DFT results

crystal & symmetry & system & theory & remark & result & measured \\
\hline
YWO3N & Pc & - & r2SCAN+rVV10 & - & calculated Eg 2.9 eV & - \\
NaMnC4Sb & Cmcm & - & r2SCAN+rVV10 & - & formation energy -0.2 eV/atom & - \\
FeSc4I4 & Ibam & - & r2SCAN+rVV10 & - & mean atomic volume 32 Å³ per atom & - \\
Li15Gd2Cu3 & P4/mmm & - & DFT-r2SCAN & - & density 2.51 g/cm3; energy above the convex hull of competing phases 32 meV atom⁻¹; cohesive energy 2.18 eV/atom; DOS at the Fermi level 0.43 per eV per atom & - \\
Li2TiVO4 & Imma & - & r2SCAN+U & - & mean atomic volume 9 Å³ per atom & - \\
Ni7Te4 & P-4m2 & - & DFT-r2SCAN & - & shear modulus 39 GPa; Young's modulus E 106 GPa & - \\
Cs2PbF6 & P63mc & - & r2SCAN+rVV10 & - & formation energy -2.7 eV/atom & - \\
LiYPdSn & F-43m & - & DFT-HSE06 & - & calculated Eg 0.5 eV & - \\
WTeSe & R3m & - & rev-vdW-DF2 & - & density 9.37 g/cm3; energy above the convex hull of competing phases 46 meV atom⁻¹ & - \\
Fe4GaMoO8 & Cm & - & r2SCAN+U & - & net magnetic moment μ 0.6 μB per atom & - \\
Y3Pt2P2 & R-3m & - & r2SCAN+rVV10 & - & net magnetic moment μ 0.0 μB per atom & - \\
Cr2VO6 & P21 & - & r2SCAN+U+rVV10 & - & mean atomic volume 10 Å³ per atom & - \\
Re3Se4Br & P-1 & - & r2SCAN+rVV10 & - & exfoliation energy 20.9 meV/Å^2 & - \\
Rh4Pt2Al7 & R-3m & - & PBEsol, quasi-harmonic to first order & - & average linear thermal expansion coefficient at 300 K (PBEsol) 9.1 ×10⁻⁶ K⁻¹; average linear thermal expansion coefficient from 300 to 1000 K calculated with PBEsol 9.9 ×10⁻⁶ K⁻¹; PBEsol Grüneisen parameter γ at 300 K 1.93; PBEsol temperature derivative of pressure at constant volume at 300 K 5.07 MPa/K & - \\
GaCrSe3 & C2/m & - & DFT-PBE & - & net magnetic moment μ 0.0 μB per atom & - \\
K2NaFeO2 & P42/mnm & - & DFT-r2SCAN & - & largest site-resolved magnetic moment 2.53 μB; net magnetization 0.00 T; magnetic energy difference ΔE = E_other − EFM (lowest-energy other order) -8 meV per magnetic atom & - \\
Hf2Ta6N7 & Fm-3m & - & DFT-r2SCAN & - & calculated Eg 0.0 eV & - \\
chalcopyrite lithium indium telluride & - & - & DFT-PBE & - & density 4.59 g/cm3; energy above the convex hull of competing phases -47 meV atom⁻¹; cohesive energy 2.82 eV/atom & density 4.87 g/cm³ (tetragonal) \\
Zr4NbGa3 & I4/mcm & - & DFT-PBE & - & shear modulus 49 GPa; Young's modulus E 130 GPa & - \\
MgCuAu8 & P4/m & - & DFT-r2SCAN & - & formation energy -0.2 eV/atom & - \\
GdCu2 & Imma & - & r2SCAN+rVV10 & the magnetic order is undecided & net magnetic moment μ 2.5 μB per atom & - \\
beta-sodium trioxovanadate(V) & Pnma & - & r2SCAN+rVV10 & - & density 3.06 g/cm3; energy above the convex hull of competing phases 8 meV atom⁻¹; cohesive energy 5.43 eV/atom & density 2.92 g/cm³ (β, metamunirite, calculated from unit cell, X-ray) \\
KAsO2 & Pbcm & - & DFT-PBE & - & net magnetic moment μ 0.0 μB per atom & - \\
Sr2MnO4F2·H2O & P-421m & - & r2SCAN+U & the magnetic order is undecided & largest site-resolved magnetic moment 0.84 μB; net magnetization 0.00 T; magnetic energy difference ΔE = E_other − EFM (lowest-energy other order) 0.0 meV per magnetic atom & - \\
CrSi2O5 & Pmma & - & r2SCAN+U & - & mean atomic volume 14 Å³ per atom & - \\
MgBe2N2 & P-3m1 & - & DFT-r2SCAN & - & strongest IR peak position 670 1/cm; maximum IR mode intensity 2845 km/mol per formula unit; total IR intensity per unit volume 129.12 km/mol per Å³; strength of the most intense infrared absorption line normalised to the summed strength of all lines 58 %; highest Γ-point phonon frequency without LO–TO splitting 812 1/cm & - \\
TmCo2ScO6 & Pmn21 & - & DFT-PBE & 4f levels left out & calculated Eg 0.5 eV & - \\
BaThAt6 & P1 & no spin & DFT-r2SCAN & - & mean atomic volume 56 Å³ per atom & - \\
Mg4CdS5 & C2/m & - & HSEsol & - & net magnetic moment μ 0.0 μB per atom & - \\
KVMnH7 & C2/m & - & DFT-PBE & - & mean atomic volume 9 Å³ per atom & - \\
LiBaIn3N4 & Cm & - & r2SCANh & - & formation energy -0.3 eV/atom & - \\
Li7Zn5Sc3S13 & P3m1 & - & DFT-r2SCAN & - & formation energy -1.5 eV/atom & - \\